Computed values

With DFT-LDA, we obtain for magnesium- and titanium-codoped wurtzite Al0.67Sc0.33N, with 2.08% and 2.08% of cation sites occupied, respectively (stress-free, one quasi-random Al30Sc16TiMgN48 cell) a low-frequency dielectric constant for E ⊥ c, clamped cell of 9.97 and a low-frequency dielectric constant for E ∥ c, clamped cell of 14.43.
With scalar-relativistic r²SCAN, we obtain for the isolated neutral Mn–Sb diatomic system (lowest electronic state found, spin-unrestricted) (remark: spin-contaminated, so the true ground state's may differ) a number of unpaired electrons (n_α − n_β) at r = 0.3 Å of 0.00, a number of unpaired electrons (n_α − n_β) at r = 0.35 Å of 0.00, a number of unpaired electrons (n_α − n_β) at r = 0.4 Å of 2, a number of unpaired electrons (n_α − n_β) at r = 1.8 Å of 4, a number of unpaired electrons (n_α − n_β) at r = 2 Å of 4 and a number of unpaired electrons (n_α − n_β) at r = 2.2 Å of 4.